PBE+U gives RbK3VO4 [P-1, #2] a formation energy per atom of -2.0 eV/atom.
PBE gives B2 CoFe [Pm-3m] (+2% biaxial strain in the (001) plane) (remark: doubtful) an electronic density of states near the Fermi level (within about 0.2 eV) of 0.716 states/eV per atom and a mean magnitude of the group velocity on the Fermi surface of 3.831 10⁵ m/s.